Simulation summary

r2SCAN+U gives lithium nickel oxide (LiNiO₂) in C2/m a root-mean-square displacement of Li along one axis at 0 K of 0.087 Å, a root-mean-square displacement of Ni along one axis at 0 K of 0.035 Å and a root-mean-square displacement of O along one axis at 0 K of 0.053 Å. r2SCAN+U predicts that triclinic cobalt metavanadate has a root-mean-square displacement of Co along one axis at 0 K of 0.041 Å, a root-mean-square displacement of V along one axis at 0 K of 0.038 Å and a root-mean-square displacement of O along one axis at 0 K of 0.058 Å. r2SCAN+rVV10 predicts that Bi₃InS₆ in R3m has a root-mean-square displacement of Bi along one axis at 0 K of 0.036 Å, a root-mean-square displacement of In along one axis at 0 K of 0.045 Å and a root-mean-square displacement of S along one axis at 0 K of 0.056 Å. r2SCAN meta-GGA predicts that Ag4Au4In in I4/mmm has a root-mean-square displacement of Ag along one axis at 0 K of 0.042 Å, a root-mean-square displacement of Au along one axis at 0 K of 0.037 Å and a root-mean-square displacement of In along one axis at 0 K of 0.041 Å. r2SCAN+rVV10 predicts that AsCa₂MgSb in Cmc2₁ has a root-mean-square displacement of Ca along one axis at 0 K of 0.055 Å, a root-mean-square displacement of Mg along one axis at 0 K of 0.058 Å, a root-mean-square displacement of Sb along one axis at 0 K of 0.039 Å and a root-mean-square displacement of As along one axis at 0 K of 0.045 Å. r2SCAN meta-GGA predicts that AgCaS₃Sc in P2₁/m has a root-mean-square displacement of Ag along one axis at 0 K of 0.054 Å, a root-mean-square displacement of Ca along one axis at 0 K of 0.057 Å, a root-mean-square displacement of Sc along one axis at 0 K of 0.049 Å and a root-mean-square displacement of S along one axis at 0 K of 0.054 Å. r2SCAN+U gives ZnInMoO4 in Imma a root-mean-square displacement of Zn along one axis at 0 K of 0.041 Å, a root-mean-square displacement of In along one axis at 0 K of 0.033 Å, a root-mean-square displacement of Mo along one axis at 0 K of 0.032 Å and a root-mean-square displacement of O along one axis at 0 K of 0.052 Å. r2SCAN meta-GGA predicts that magnesium hafnate (MgHfO₃) in R3c has a root-mean-square displacement of Mg along one axis at 0 K of 0.049 Å, a root-mean-square displacement of Hf along one axis at 0 K of 0.027 Å and a root-mean-square displacement of O along one axis at 0 K of 0.052 Å. r2SCAN meta-GGA gives Al₂N₂O₃SiSr in P2₁2₁2₁ a root-mean-square displacement of Sr along one axis at 0 K of 0.043 Å, a root-mean-square displacement of Al along one axis at 0 K of 0.042 Å, a root-mean-square displacement of Si along one axis at 0 K of 0.039 Å, a root-mean-square displacement of O along one axis at 0 K of 0.058 Å and a root-mean-square displacement of N along one axis at 0 K of 0.053 Å. r2SCAN+U gives NiO₆SrTe in P312 a root-mean-square displacement of Sr along one axis at 0 K of 0.041 Å, a root-mean-square displacement of Ni along one axis at 0 K of 0.034 Å, a root-mean-square displacement of Te along one axis at 0 K of 0.029 Å and a root-mean-square displacement of O along one axis at 0 K of 0.055 Å. r2SCAN+rVV10 gives BaInP in Pnma a root-mean-square displacement of Ba along one axis at 0 K of 0.040 Å, a root-mean-square displacement of In along one axis at 0 K of 0.040 Å and a root-mean-square displacement of P along one axis at 0 K of 0.056 Å. r2SCAN+U+rVV10 gives Cs4FeO3 in P-1 a root-mean-square displacement of Cs along one axis at 0 K of 0.047 Å, a root-mean-square displacement of Fe along one axis at 0 K of 0.048 Å and a root-mean-square displacement of O along one axis at 0 K of 0.077 Å.